First-principles data

Q: What does HSE give for MgBaH2O2At2 (Cm)?
A: The theoretical band gap is 3.22 eV.

Q: What does HISS give for AlGa3InSb5 (R3m)?
A: The cell volume per atom is 29.6 A^3/atom.

Q: What does DSH give for HfMgSiO5 (Cc)?
A: The theoretical minimum direct band gap is 8.103 eV.

Task: estimate the GGA-PBEsol result for Bi3Sr6I2Br (C2/m).
Answer: orientationally averaged effective hole mass (harmonic average) 0.316 m_e, G_VRH 13.16 GPa, polycrystalline Young's modulus (Hill) 33.13 GPa, ω_max(Γ) of the simulation cell 132.0 cm-1, enthalpy of mixing ΔH_mix from the R-3m end members Sr2BiI and Sr2BiBr 3.858 meV per atom and Poisson's ratio (Hill) 0.259

Task: estimate the r²SCAN result for CoPtNi2 (P4/mmm) (remark: without LO-TO splitting).
Answer: ω_max(Γ) 256 cm-1

Task: estimate the GGA-PBEsol result for AlScBeSe4 (I-4).
Answer: G_VRH 13.80 GPa, polycrystalline Young's modulus (Hill) 37.15 GPa, second-order elastic constant C11 55.49 GPa, second-order elastic constant C12 30.00 GPa and second-order elastic constant C13 35.77 GPa

Q: What does vdW-DF-cx give for Al3In4N2Sb5 (R3m)?
A: The density of states within about 0.4 eV of the Fermi energy is 0.212 states/eV per atom.

Task: estimate the MACE-MPA-0 (machine-learned potential) result for RhNb4 (R-3m).
Answer: frequency of the lowest Γ-point optical mode (negative values denote imaginary frequencies) 117.1 cm-1

Task: estimate the SevenNet-l3i5 (machine-learned potential) result for Sn2HfBa3O9 (P-3m1).
Answer: second-order elastic constant C44 93.31 GPa, Poisson's ratio (Hill) 0.241, longitudinal sound speed in the polycrystalline material 6.078 km s⁻¹, S-wave velocity of the polycrystalline material 3.552 km s⁻¹ and ΘD (elastic) 478.5 K

Q: What does PET-MAD-S 1.6 (machine-learned potential) give for Pb2ZnSnTe4 (R3m) (remark: without LO-TO splitting)?
A: The ω_max(Γ) is 148 cm-1.

Q: What does B1WC give for Ag2GeS2Te (Cmc21)?
A: The theoretical band gap is 1.42 eV.

Task: estimate the r2SCAN+rVV10 result for GeSbTe3 (R3m) (-0.8% strain applied along the [1-100] axis).
Answer: average transverse strain 0.263 %

Q: What does r²SCAN give for Ga2SiTe (I-42d) (+2% uniaxial strain along [001])?
A: The lattice parameter along the a axis is 5.873 Å, the cell length c is 12.06 Å, the mass density is 4.710 g/cm^3, the mean nearest-neighbour (NN) spacing is 2.493 Å, the minimum first-shell distance around Ga is 2.408 Å and the largest Ga–ligand distance in the first coordination shell is 2.408 Å.

Task: estimate the HISS result for CuSr2 (Pnnm).
Answer: cell volume per atom 42.2 A^3/atom

Task: estimate the PBEsol on HSE06 bands with spin–orbit coupling result for SnSi2Ge3 (I-4m2) (+1% strain applied along the [001] axis).
Answer: direction-averaged μe at 300 K 461.8 cm² V⁻¹ s⁻¹, electron mobility along the stress direction at 300 K 87.69 cm² V⁻¹ s⁻¹, electron mobility μe at 300 K averaged over directions normal to the stress axis 648.8 cm² V⁻¹ s⁻¹, directionally averaged hole mobility at 300 K 5084 cm² V⁻¹ s⁻¹, 300 K mobility of holes in the loading direction 4426 cm² V⁻¹ s⁻¹ and μp (⊥ stress, avg., 300 K) 5413 cm² V⁻¹ s⁻¹

Task: estimate the WC result for GaAl2BSb4 (Amm2).
Answer: cell volume per atom 26.0 A^3/atom